When the Al4SnSb2Te (113) surface [P-42m, no. 111] is calculated with DFT (r2SCAN), the surface energy γ is 0.67 J m-2. We ran DFT (r2SCAN) on the Pb16PdZr15O48 (01-12) surface [R3, no. 146] and found that its surface energy γ is 0.91 J m-2.